DFT results

The (001) surface plane of Pt2Mo-type VNi2 (Immm) (11.3 Å slab) was studied in PBEsol, where its average nearest-neighbor distance ⟨d_NN⟩ equals 2.473 Å, its z_max − z_min of the slab's atomic positions equals 9.904 Å and its shortest interatomic distance equals 2.470 Å.
Within PBE, the (11-20) surface plane of Cd5S3Se2 (R3m) (6.4 Å slab) is found to have an average nearest-neighbor distance ⟨d_NN⟩ of 2.549 Å, a z_max − z_min of the slab's atomic positions of 4.784 Å and a shortest interatomic distance of 2.487 Å.
Within PBE, the (010) surface plane of CV2 (Pbcn) (5.7 Å slab) is found to have an average nearest-neighbor distance ⟨d_NN⟩ of 1.956 Å, a z_max − z_min of the slab's atomic positions of 4.173 Å and a shortest interatomic distance of 1.922 Å.
Within rev-vdW-DF2, a sheet of TlInAl2Br8 (P-1) (1 layer) is found to have an average nearest-neighbor distance ⟨d_NN⟩ of 2.632 Å, a thickness excluding van der Waals radii of 3.080 Å, a lattice parameter a of 7.594 Å and a cell length b of 8.127 Å.